DFT-r2SCAN predicts that the Mössbauer hyperfine parameters of 193Ir in BIn2Ir2 [Immm] has an Ir isomer shift relative to Ir metal of -0.36 mm/s.
DFT-r2SCAN gives Ag2Al3Sr [P6/mmm] a volume of 20.2 Å^3/atom.
DFT-r2SCAN predicts that CoGe4Ir3La2 [P-4m2] has a PDOS(EF) of lanthanum 5d orbitals per eV per atom of La of 0.62, a PDOS(EF) of lanthanum 4f orbitals per eV per atom of La of 0.085, a PDOS(EF) of cobalt 3d orbitals per eV per atom of Co of 0.72, a PDOS(EF) of iridium 5d orbitals per eV per atom of Ir of 0.47, a PDOS(EF) of germanium 4s orbitals per eV per atom of Ge of 0.039 and a PDOS(EF) of germanium 4p orbitals per eV per atom of Ge of 0.36.
DFT-r2SCAN gives Au2Ge2Th [I4/mmm] an occupation n_4s per Ge atom of 1.4, a Ge 4s-band center vs. EF (occupied states) of -9.69 eV, an occupation n_4p per Ge atom of 3.0 and a Ge 4p-band center vs. EF (occupied states) of -4.31 eV.
DFT-r2SCAN gives OsPtSb2Zr2 [I-42d] an occupation n_4d per Zr atom of 3.0, an occupied Zr 4d band center relative to the valence band maximum of -2.13 eV, an occupation n_5d per Os atom of 7.3, an occupied Os 5d band center relative to the valence band maximum of -2.00 eV, an occupation n_5d per Pt atom of 8.9 and an occupied Pt 5d band center relative to the valence band maximum of -3.97 eV.
DFT-r2SCAN gives CuAg6Au12 [R-3] a N(EF) of 0.28 per eV per atom.
r²SCAN+rVV10 predicts that CoCrFr2S4 [Fddd] has a distance between the nearest chromium and sulfur atoms of 2.18 angstrom, a distance between the nearest cobalt and sulfur atoms of 2.23 angstrom and a distance between the nearest francium and sulfur atoms of 3.57 angstrom.
DFT-r2SCAN predicts that AlBaO6Ru [P312] has a Weiss constant θ of -31 K.
r²SCAN+U+rVV10 gives Tl5Mn3Cl12 [P-62m] a magnitude of ms(Mn) with SOC of 4.44 Bohr magnetons and a net spin moment μS from a spin-orbit calculation of 14.20 μB per formula unit.
r²SCAN+rVV10 predicts that Ag2Cl4Na [Imma] has an occupation n_4d per Ag atom of 9.7, an Ag 4d-band center vs. EF (occupied states) of -2.72 eV, an occupation n_3p per Cl atom of 5.6 and a Cl 3p-band center vs. EF (occupied states) of -2.68 eV.
DFT-r2SCAN gives PuWB4 [Pbam] a volume of 10.7 Å^3/atom.
DFT-r2SCAN gives the Mössbauer hyperfine parameters of 99Ru in IrMnRuSn [F-43m] a Ru isomer shift relative to Ru metal of -0.67 mm/s, a signed quadrupole coupling constant (QCC) of Ru of 0.07 mm/s, an EFG Vzz (Ru) of 0.85 ×10²¹ V/m² and an EFG asymmetry parameter η at the Ru site of 0.00.